DFT results

crystal	system	theory	remark	result
indium gallium oxide (amorphous, 1 In per 5 Ga)	Ga atom (bonded to 5 O at 1.86 to 1.98 Å) (the lower in coupling of 2 such), defect-free, quenched sample 7	HSE06 on r2SCAN geometries	such values missed their lab check; a learned potential made the glass	⁷¹Ga NMR quadrupolar coupling parameter C_Q -16.8 MHz
a-HfO₂/a-InGaZn₄O₇ stack	O atom (bonded to 3 Zn at 1.98 to 2.01 Å and 1 In at 2.22 Å; 3.4 Å from the defect's centre; 3.3 Å into the amorphous InGaZn4O7 from the interface) at an O vacancy with added N (charge -1; 0.9 Å into the amorphous InGaZn4O7 from the interface) in a stack	PBEsol ΔSCF on HSE06 geometries	atoms' shifts narrowly missed their lab check; one small model of the interface	O 1s core-level shift with respect to the mean binding energy in the interior of a-InGaZn₄O₇ without the defect -0.20 eV; O 1s binding energy shift due to initial-state effects, relative to the line averaged over the interior of the amorphous InGaZn₄O₇ before the defect is introduced -0.12 eV; ΔBE(O 1s), final-state component, w.r.t. avg. BE inside defect-free a-InGaZn₄O₇ -0.08 eV
a Ge dangling bond (backed by three Ge) near the interface of HfO2 on Ge(001)	0.6 Å into the Ge from interface 1, the upper (001) face of Ge against HfO2, total charge 0, reaction: Ge• + H2O → Ge-OH + H	r2SCAN	one path at one site in one model; the released atom ends up bonded, not free; only H's modes are counted; not checked against measurements	zero-point energy of the transition state minus that of the reactant state, with hydrogen -0.152 eV; ZPE correction to the forward barrier (D) -0.107 eV; ZPE(transition state) − ZPE(final state) for hydrogen -0.127 eV; ΔE_ZPE,rev (D) -0.090 eV; ZPE(final state) − ZPE(initial state), H isotope -0.025 eV; ΔE_ZPE (reaction, D) -0.018 eV
indium gallium oxide (amorphous, 1 In per 2 Ga)	In atom (bonded to 5 O; to 6 O without the defect; 3.42 Å from the defect) at interstitial H (charge +1; as a hydroxyl; nearest metals Ga at 2.3 Å, Ga at 2.4 Å, In at 2.8 Å, Ga at 3.0 Å and Ga at 3.0 Å)	HSE06 on r2SCAN geometries	such values missed their lab check, which had only other elements; a learned potential made the glass	¹¹⁵In C_Q -251 MHz
indium gallium oxide (amorphous, 2 In per 1 Ga)	In atom (bonded to 5 O; 2.92 Å from the defect) at interstitial H (charge -1; as H on metal; nearest metals Ga at 1.6 Å, In at 2.3 Å, In at 2.9 Å, In at 3.5 Å and In at 3.6 Å)	r2SCAN	not checked against measurements; a learned potential made the glass; usually not the lowest form at this charge; includes a lasting rearrangement of the glass; without the cell's charged background, about 0.2 eV higher per unit of positive charge; with the core hole its sign may differ	initial-state chemical shift of the In 1s binding energy from its mean in the defect-free film -0.07 eV; initial-state In 1s core-level binding energy shift relative to the same atom in the defect-free structure -0.02 eV
CH3C(CH2)CH2 adsorbed on Al/Cu-terminated θ-CuAl2(101)	-	r2SCAN+rVV10//rev-vdW-DF2	the same calculation in rev-vdW-DF2 missed its lab check; the surface itself rearranges	energy of formation from CH₄(g) and H₂(g) 3.35 eV
Si₂Cl₆* dissociation to 2 SiCl₃* on CoSi₂(111) (Si-terminated) with a preadsorbed PF₃ coverage of 1.8 nm⁻²	1.12 nm² cell	harmonic transition-state theory on RPBE//rev-vdW-DF2	a lower path, on which other bonds change too, may exist; only an estimate, as no saddle converged; may be too fast, as any rise to the separated fragments isn't counted; the reactant is unbound in this method, so this means little	log10 k_f(200 °C) in s⁻¹ -22.5; log10 k_f(300 °C) in s⁻¹ -16.5; log10 k_f(400 °C) in s⁻¹ -12.2
reaction of GeH₄ with PH₃ to form GeH₃PH₂ and H₂ in the gas phase	-	r2SCAN-D4//ωB97X-D3(BJ)	-	reaction enthalpy ΔH_r (298 K) -12.2 kJ mol⁻¹
TiC(001)/P4mm-PbZr₀.₅Ti₀.₅O₃(001)/TiC(001) capacitor under short-circuit boundary conditions	16 cation planes thick, ending in (Zr,Ti)O2 below and PbO above, ordered alloy, rock-salt TiC strained to fit the film, abrupt single-domain model	r2SCAN+rVV10	not checked against measurements	minor principal strain imposed on the electrode to fit the film (positive in tension) -7.7 %; first principal strain ε_1 of the electrode lattice-matched to the film (tension positive) -7.7 %
reaction HI* → H* + I* on Ru(0001) precovered with 1.9 chd per nm²	1.59 nm² cell, chd: 1,3-cyclohexadiene	rev-vdW-DF2	this method missed its lab check on clean surfaces' barriers; the saddle is mainly another motion than the bond's breaking; the top lies below the separated reactants or products	energy barrier for the surface reaction from the adsorbed initial state -0.04 eV; reverse activation barrier from the separately adsorbed products 2.29 eV
Zr in place of one Ta atom 0.6 Å below the N-terminated ε-TaN(10-11) surface	-	rev-vdW-DF2	-	signed vertical distance of Zr above the clean slab's top atoms -0.39 Å; Zr displacement from the ideal lattice site 0.18 Å; Zr–N nearest-neighbour distance 2.06 Å; Zr–Ta nearest-neighbour distance 2.95 Å; q_Bader(Zr) 1.71 e; maximum atomic displacement d_max in the host 0.09 Å
bare m-HfO₂(1̄11)	band of the antisymmetric N-C stretch of CH3 bonded to N (mixed with the rock of CH3 bonded to N; one mode per cell) at the reacting site after the step SiMe3(NMe2) → SiMe3* + NMe2*, 1.3 nm² cell	r2SCAN+rVV10	the product may have lower forms	mean bond distance of the stretching bonds 1.474 Å; longitudinal interatomic force constant (Cartesian IFC) of the bond 17.2 eV/Å²; relative weight of the specified vibration in the band 43 %
one Ca atom on free-standing monolayer 1T-HfSe2 with one Se vacancy in the upper face	-	HSE06+rVV10 on r2SCAN+rVV10 geometries	the same calculation in r2SCAN+rVV10 missed its lab check; a site away from the opening is lower	E_b at the lowest-energy site, relative to the free atom (positive = bound) 3.07 eV; energy of the most strongly bound site measured from the adatom state on the pristine sheet 0.02 eV
gas-phase dissociative ionization e⁻ + Ti(NMe2)3(O2CH) → Ti(NMe2)2(O2CH)⁺ + NMe2 + 2 e⁻	-	ωB97M-V//ωB97X-D3(BJ)	not checked against measurements	0 K thermochemical limit for the reaction 8.88 eV
a regular Si-O bond near the interface of HfO2/SiO2 on Si0.75Ge0.25(001) strained to Si	1.7 Å into the amorphous SiO2 from interface 1, the upper (001) face of Si0.75Ge0.25 against SiO2, total charge 0, reaction: among the atoms of Si-O + H2, a step that breaks Hf-H and H-H and forms O-H and Si-H	HISS + transition-state theory with a kT/h prefactor	one path at one site in one model; a more direct path may be much lower; not checked against measurements	log₁₀ of the forward reaction rate (s⁻¹) including zero-point energy at 125 °C -26.5; log₁₀ of the forward reaction rate (s⁻¹) including zero-point energy at 400 °C -10.2; common logarithm of the zero-point-corrected back-reaction rate in s⁻¹ at 125 °C 1.0; common logarithm of the zero-point-corrected back-reaction rate in s⁻¹ at 400 °C 6.1
indium zinc oxide (amorphous, 1 In per 1 Zn)	O atom (bonded to 2 In and 2 Zn; 2.97 Å from the defect) at an O vacancy holding one H (charge +1; as H on metal; the missing O was bonded to 2 In and 2 Zn; nearest metals Zn at 1.9 Å, In at 2.1 Å, In at 2.2 Å, Zn at 2.3 Å and Zn at 3.0 Å)	HSE06 on r2SCAN geometries	such values missed their lab check; a learned potential made the glass	C_Q(¹⁷O) -1.89 MHz
amorphous In-Ga-Zn oxide (In:Ga:Zn = 5:1:6)	Zn atom (bonded to 4 O and 1 H; to 4 O without the defect; 1.79 Å from the defect) at interstitial H (charge -1; as H on metal; nearest metals Zn at 1.7 Å, Zn at 1.8 Å, Zn at 2.9 Å, Zn at 2.9 Å and In at 3.1 Å)	LAK on r2SCAN geometries	such values missed their lab check; a learned potential made the glass; usually not the lowest form at this charge	zinc-67 quadrupolar coupling C_Q 18.1 MHz
monoclinic (P21/c) HfO2 with Al on 12.5% of the cation sites and W on 6.25% of the cation sites	stress-free, one quasi-random Hf26Al4W2O64 cell	PBEsol	not checked against measurements	pseudocubic lattice parameter, shortest axis 5.054 Å; length of the middle pseudocubic axis 5.091 Å; long-axis lattice parameter of the pseudocubic cell 5.281 Å
[Mn(C₅H₇O₂)(H₂O)₄]²⁺ dissolved in water	octahedral, quintet, ligand bound by 2 carbonyl O; ligand, in any protonation state: acetylacetonate	ωB97M-V/SMD//B3LYP-D4 with 12 explicit outer waters	-	intrinsic atomic orbital charge summed over the explicit outer waters 0.56 e
aluminium nitride	complex formed by a boron atom occupying an aluminum lattice site and a zirconium atom occupying an aluminum lattice site (B_Al–Zr_Al), charge 0, spin 1/2, about C1 symmetry, nucleus: Al with 4 N at 1.89 to 1.91 Å, 5.31 Å from the atom with the most spin	DD-PBE0 on HSE06 geometries	the isotropic part lacks core polarization	²⁷Al Fermi contact coupling A_iso 13.1 MHz; b(²⁷Al) = (A_∥ − A_iso)/2 0.76 MHz
CCCO* fragmentation step giving C2* + CO* on an Rh(100) slab	-	RPBE//rev-vdW-DF2	not checked against measurements	reaction energy with each species adsorbed separately -0.35 eV
product complex of the gas-phase silylation Ru(CH2CHCH2)2(cod) + SiH4 → Ru(CH2CHCH2)(SiH3)(cod) + CH3CHCH2	singlet; cod: 1,5-cyclooctadiene	r2SCAN-D4//ωB97X-D3(BJ)	not checked against measurements	relative enthalpy at 298 K (vs. separated reactants) -22.8 kJ mol⁻¹
gallium mononitride	complex formed by a cadmium atom occupying a gallium lattice site and a gallium self-interstitial (Cd_Ga–Gaᵢ), charge +1, spin 1/2, about Cs symmetry	HSE06	this charge is never the stable one	total spin population on the Cd atoms 0.02 electrons; total spin population on the Ga atoms 0.42 electrons; total spin population on the N atoms 0.56 electrons
O-site C near the a-Al₂O₃/a-In₃GaZn₂O₈ interface	2.3 Å into the amorphous In3GaZn2O8 from interface 1	TASK	one site in one model; shallow levels aren't counted; a nearby site is lower; a lower state of another sort isn't counted; includes a wider rearrangement of the stack	most stable defect charge state with the Fermi energy at the amorphous In₃GaZn₂O₈ valence-band edge 6 e; stable charge state with the Fermi level at the conduction band minimum of a-In₃GaZn₂O₈ 4 e